At the r2SCAN+rVV10 level, a film of Pnma Pt3Ge2(001) on P2/c ScTaO4(11-1) shows a shortest nearest-neighbour distance across the interface of 1.81 angstrom and an interfacial dipole energy of 0.37 eV.

At the r2SCAN+rVV10 level, a film of R-3m PdCoO2(01-12) on F-43m GaN(110) shows a shortest nearest-neighbour distance across the interface of 1.90 angstrom and an interfacial dipole energy of 0.23 eV.

At the r2SCAN+rVV10 level, P-3m1 Ti2O(01-11) on P-3m1 SrMg2N2(10-11) shows a shortest nearest-neighbour distance across the interface of 1.93 angstrom and an interfacial dipole energy of 1.54 eV.

At the r2SCAN+rVV10 level, a film of P4/mmm TiAlN2(001) [rock salt (100)] on R-3m Bi2Se3(0001) shows a shortest nearest-neighbour distance across the interface of 2.79 angstrom and an interfacial dipole energy of -2.70 eV.

At the r2SCAN+rVV10 level, a film of P21/m MoTe2(001) on P42/nmc HfO2(101) shows a shortest nearest-neighbour distance across the interface of 3.19 angstrom and an interfacial dipole energy of -0.54 eV.

At the r2SCAN+rVV10 level, a film of Fm-3m Pd(110) on Pnma YScO3(100) shows a shortest nearest-neighbour distance across the interface of 2.03 angstrom and an interfacial dipole energy of 0.84 eV.

According to r2SCAN+rVV10, a film of Fd-3m Si(111) on Pbam Pb3O4(110) has a shortest nearest-neighbour distance across the interface of 1.60 angstrom.

According to r2SCAN+rVV10, a film of Fm-3m Pb(111) on P-3m1 SrZn2P2(0001) has a shortest nearest-neighbour distance across the interface of 2.89 angstrom and an interfacial dipole energy of -0.51 eV.

At the r2SCAN+rVV10 level, a film of R-3m Pt2Te3(0001) on I41/amd ZrSiO4(100) shows a shortest nearest-neighbour distance across the interface of 3.14 angstrom and an interfacial dipole energy of -0.07 eV.

At the r2SCAN+rVV10 level, a film of I4/mcm Mo2B(101) on I4/mmm Rb2CaH4(001) shows a shortest nearest-neighbour distance across the interface of 1.91 angstrom and an interfacial dipole energy of 2.92 eV.

According to r2SCAN+rVV10, a film of Fm-3m Rh2P(100) on P63/mmc WS2(0001) has a shortest nearest-neighbour distance across the interface of 2.27 angstrom and an interfacial dipole energy of 0.37 eV.

At the r2SCAN+rVV10 level, a film of P-6m2 WN(10-10) on C2/m CuNbO3(110) shows a shortest nearest-neighbour distance across the interface of 1.96 angstrom and an interfacial dipole energy of 0.42 eV.